{"compound": "ZrAl3 on InAlAs2(001)", "method": "r²SCAN", "interface energy [J m⁻²]": 0.51}